Simulation summary

At the r2SCAN+rVV10//rev-vdW-DF2 level, the reaction Ru(C6H6)(tmm)* → Ru(C6H6)* + tmm* on Ru(0001) precovered with 10.1 H per nm² (1.59 nm² cell, tmm: trimethylenemethane) (remark: the same calculation in rev-vdW-DF2 missed its lab check on clean surfaces' barriers; the barrier may be too high, as the path starts above the reactants' lowest state; the search may have missed a lower arrangement of the layer; the path may rise further; only an estimate, as no saddle converged) shows an activation barrier from the adsorbed reactant of 0.91 eV.

According to rev-vdW-DF2, the elementary step CC(O)CHCO* + * → OCCHCO* + C* on Rh(100) (remark: this method missed its lab check) has an activation barrier from the adsorbed reactant of 0.80 eV.

At the rev-vdW-DF2 level, the reaction Ir(EtCp)(cod)* → Ir(cod)* + (EtCp)* on Ir(211) (cod: 1,5-cyclooctadiene) (remark: this method missed its lab check; an adsorbate's ring lies on the surface, and has nearly left its metal) shows an activation barrier from the adsorbed reactant of 0.54 eV.

According to rev-vdW-DF2, SiH3N(CH3)2* → N(CH3)2* + SiH3* on the Si-terminated HfSi(210) surface (b < c < a) (remark: this method missed its lab check) has an activation barrier from the adsorbed reactant of 0.57 eV and an energy of the transition state relative to the gas-phase reactant of -1.22 eV.

At the rev-vdW-DF2 level, the reaction AlH2(iPr-amd)* → AlH2* + iPr-amd* on Al-terminated NiAl(100) (iPr-amd: N,N'-diisopropylacetamidinate) (remark: this method missed its lab check; the barrier may be far too high, as the path may not begin at the reactant's lowest pose) shows an activation barrier from the adsorbed reactant of 0.60 eV and an energy of the transition state relative to the gas-phase reactant of -2.44 eV.

At the r2SCAN+rVV10//rev-vdW-DF2 level, the formation of SiH(CH3)2* and CH3* from SiH(CH3)3* on molybdenum (110) precovered with (CH3)3CN at an areal density of 2.9 × 10¹⁴ cm⁻² (1.75 nm² of surface per periodic cell) (remark: the same calculation in rev-vdW-DF2 missed its lab check on clean surfaces' barriers; only an estimate, as no saddle converged) shows an activation barrier from the adsorbed reactant of 0.78 eV and an energy of the transition state relative to the gas-phase reactant of 0.36 eV.

At the RPBE//rev-vdW-DF2 level, the Rh(CH2CHCH2)(CO)2* → Rh(CH2CHCH2)(CO)* + CO* step on a mixed Al/Rh-terminated RhAl(110) slab carrying 4.0 co-adsorbed C2H5 per nm² (1.01 nm² of surface per periodic cell) (remark: the layer rearranges into a higher form than its reference, and a lower one may exist; the reactant is unbound in this method, so this means little) shows an activation barrier from the adsorbed reactant of 0.12 eV.

At the RPBE//rev-vdW-DF2 level, cyclo[CH(SiCl3)CHCHCHCH]* -> (Cp)* + SiCl3* on Si-terminated Mo5Si3(110) shows an activation barrier from the adsorbed reactant of 2.27 eV and an energy of the transition state relative to the gas-phase reactant of 1.98 eV.

According to optB88-vdW//rev-vdW-DF2, the surface reaction Co(CO)3(NO)(a) → Co(CO)2(NO)(a) + CO(a) on Si-terminated CoSi2(111) with H preadsorbed at 8.1 atoms nm⁻² (1.12 nm² of surface per periodic cell) (remark: the same calculation in rev-vdW-DF2 missed its lab check on clean surfaces' barriers; the layer rearranges into a lower form than its reference; counts from the reactant's rearranged layer; the top may be too high, as its layer is in a higher form than the reactant's) has an activation barrier from the adsorbed reactant of 0.75 eV.

According to optB88-vdW//rev-vdW-DF2, the reaction Si2Cl6* → 2 SiCl3* on Co/Si-terminated CoSi(100) precovered with 1.9 (Cp) per nm² (1.56 nm² cell) (remark: the same calculation in rev-vdW-DF2 missed its lab check on clean surfaces' barriers; the barrier may be far too high, as the path may not begin at the reactant's lowest pose) has an activation barrier from the adsorbed reactant of 1.46 eV and an energy of the transition state relative to the gas-phase reactant of -0.60 eV.

According to RPBE//rev-vdW-DF2, Ta(NH3)I5(ads) → TaI5(ads) + NH3(ads) on ε-TaN(10-11) (N termination) (remark: the path may rise further; only an estimate, as no saddle converged; a reactant or product has no intact minimum; further bonds break past the saddle; the top lies below the separated reactants or products) has an activation barrier from the adsorbed reactant of -0.02 eV.

According to rev-vdW-DF2, WBr5* → WBr4* + Br* on the Si-terminated tetragonal WSi2(112) surface with 3.2 N(CH3)2/nm² preadsorbed (1.24 nm² of surface per periodic cell) (remark: this method missed its lab check on clean surfaces' barriers; the barrier may be too high, as the path starts above the reactants' lowest state; the surface itself rearranges; the layer rearranges into a higher form than its reference, and a lower one may exist) has an activation barrier from the adsorbed reactant of 0.61 eV, an energy of the transition state relative to the gas-phase reactant of -1.16 eV and an energy of the transition state less that on the clean surface, both relative to the gas of 2.15 eV.

At the r2SCAN+rVV10//rev-vdW-DF2 level, the reaction Ru(acac)2(CO)2* → Ru(CH3C(O)CC(CH3)O)(acac)(CO)2* + H* on Al-terminated RuAl(100) precovered with 1.9 CH3CH(CH2)CH3 per nm² (1.61 nm² cell, acac: acetylacetonate) (remark: the same calculation in rev-vdW-DF2 missed its lab check on clean surfaces' barriers) shows an activation barrier from the adsorbed reactant of 1.21 eV and an energy of the transition state less that on the clean surface, both relative to the gas of -0.13 eV.

According to r2SCAN+rVV10//rev-vdW-DF2, SiHC(CH3)(NCH3)2* → SiC(CH3)(NCH3)2* + H* on Ni(111) (remark: the same calculation in rev-vdW-DF2 missed its lab check; the saddle is mainly another motion than the bond's breaking; further bonds break past the saddle; the top lies below the separated reactants or products) has an activation barrier from the adsorbed reactant of 0.07 eV.

At the optB88-vdW//rev-vdW-DF2 level, the decomposition of adsorbed SiH2I2 to adsorbed SiHI2 and adsorbed H on silicon-terminated C54 TiSi2(111) with 8.8 preadsorbed bromine atoms per square nanometer (1.36 nm² of surface per periodic cell) (remark: the same calculation in rev-vdW-DF2 missed its lab check on clean surfaces' barriers; the surface itself rearranges; the layer rearranges into a lower form than its reference; the layer has a lower arrangement that the search missed; the barrier may be too high, as the path starts above the reactants' lowest state; counts from the reactant's rearranged layer; the top may be too high, as its layer is in a higher form than the reactant's; the search may have missed a lower arrangement of the layer; may include a further rebuilding of the surface; the layer is metastable) shows an activation barrier from the adsorbed reactant of 2.13 eV.

At the optB88-vdW//rev-vdW-DF2 level, the reaction Ni(CH2CHCH2)(Cp)* → Ni(CH2CHCH)(Cp)* + H* on Ni-terminated δ-Ni2Si(100) (axes b < a < c) precovered with 7.6 H per nm² (1.05 nm² cell) (remark: the same calculation in rev-vdW-DF2 missed its lab check on clean surfaces' barriers; the layer rearranges into a higher form than its reference, and a lower one may exist; an adsorbate's ring lies on the surface, and has nearly left its metal; the barrier may be too high, as the path starts above the reactants' lowest state) shows an activation barrier from the adsorbed reactant of 1.07 eV.